{"formula": "SiNF", "sg": "Pmn21", "xc": "hybrid DFT (HSE06)", "calculated lowest direct bandgap [eV]": 6.86, "calculated Eg (with SOC) [eV]": 6.86}